Calculated properties

Task: estimate the HSEsol result for a sheet of ordered SnS0.5Se1.5 (remark: doubtful).
Answer: electron affinity χ 5.1 eV

Task: estimate the r2SCAN result for a sheet of germanium monoselenide (strained +1.5% along both in-plane axes).
Answer: electron affinity χ 3.3 eV

Q: What does PBEsol give for a sheet of indium(II) selenide (uniaxial ε = +1% along the shortest lattice translation)?
A: The electron affinity χ is 3.8 eV.

Q: What does PBEsol give for a sheet of germanium monotelluride?
A: The electron affinity χ is 3.5 eV.

Q: What does HSEsol give for a sheet of SnGeSe4 (-1.2% biaxial strain in its plane) (remark: doubtful: the step to a band edge, which was taken from another method's bands, may not hold here)?
A: The electron affinity χ is 5.4 eV.

Q: What does HSE06@PBE give for a sheet of ordered HfPtSe1.5S2.5 (strained +0.75% along both in-plane axes)?
A: The electron affinity χ is 4.5 eV.

Q: What does PBE+D3 give for a sheet of BiAsN2F2?
A: The electron affinity χ is 3.7 eV.

Q: What does PBEsol give for a sheet of GeBi2Se2Te2 (remark: doubtful)?
A: The electron affinity χ is 5.1 eV.

Q: What does r2SCAN give for a sheet of ordered Hf0.8Ti0.2Se2 (strained +1% along both in-plane axes)?
A: The electron affinity χ is 5.4 eV.

Task: estimate the PBEsol result for a sheet of ordered HfS0.5Se1.5.
Answer: electron affinity χ 5.1 eV

Q: What does HSE06@PBE give for a sheet of ZrSnS4?
A: The electron affinity χ is 6.0 eV.

Q: What does HSE06 give for a sheet of WS2?
A: The electron affinity χ is 3.8 eV.

Task: estimate the PBEsol result for a sheet of ordered W0.5Mo0.5S2 (uniaxial strain of +1% in the sheet plane, transverse to the shortest primitive vector).
Answer: electron affinity χ 4.1 eV

Task: estimate the PBE result for a sheet of Ga2SeS.
Answer: electron affinity χ 3.7 eV

Q: What does PBE give for a sheet of tin(IV) sulfide (strained +4% along both in-plane axes)?
A: The electron affinity χ is 5.4 eV.

Task: estimate the LDA result for a sheet of tin(II) sulfide (uniaxial ε = +3.2% along the shortest lattice translation) (remark: doubtful: the k-points may have missed a band edge, or a crossing of bands).
Answer: electron affinity χ 3.6 eV

Task: estimate the PBEsol result for a sheet of scandium(III) chloride.
Answer: electron affinity χ 4.2 eV

Q: What does HSE06 give for a sheet of ordered Cd0.5Hg0.5Br2 (same cell size and shape as CdHgCl4)?
A: The electron affinity χ is 4.4 eV.

Task: estimate the HSE06@PBE result for a sheet of MoSSe (+0.75% uniaxial strain in its plane, at right angles to a shortest lattice vector) (remark: doubtful).
Answer: electron affinity χ 3.9 eV

Task: estimate the LDA result for a sheet of CdI2.
Answer: electron affinity χ 4.0 eV

Task: estimate the HSE06@PBE result for a sheet of ordered WSe1.5S0.5 (strained +2.4% along both in-plane axes) (remark: doubtful).
Answer: electron affinity χ 3.5 eV

Task: estimate the LDA result for a sheet of W2S3Se (remark: doubtful).
Answer: electron affinity χ 3.9 eV

Task: estimate the PW91 result for a sheet of GaTeCl.
Answer: electron affinity χ 4.3 eV

Task: estimate the HSE06@PBE result for a sheet of As4P3I3 (remark: doubtful).
Answer: electron affinity χ 5.0 eV

Q: What does PBEsol give for a sheet of lead cadmium bromide PbCdBr4 (strained +1% along both in-plane axes)?
A: The electron affinity χ is 3.8 eV.

Task: estimate the rev-vdW-DF2 result for a sheet of GeSb2S4 (remark: doubtful).
Answer: electron affinity χ 6.1 eV

Q: What does LDA give for a sheet of Al4N3Cl3 (remark: doubtful)?
A: The electron affinity χ is 3.5 eV.

Q: What does r2SCAN give for a sheet of HfSSe (remark: doubtful)?
A: The electron affinity χ is 4.9 eV.

Q: What does PBEsol give for a sheet of GeS (-3% biaxial strain in its plane)?
A: The electron affinity χ is 3.6 eV.

Q: What does PBEsol give for a sheet of platinum(IV) sulfide?
A: The electron affinity χ is 4.6 eV.

Q: What does LDA give for a sheet of Pb2SSe (-1% uniaxial strain in its plane, at right angles to a shortest lattice vector) (remark: doubtful)?
A: The electron affinity χ is 3.4 eV.

Q: What does PBE give for a sheet of ordered W0.5Mo0.5Te2?
A: The electron affinity χ is 3.7 eV.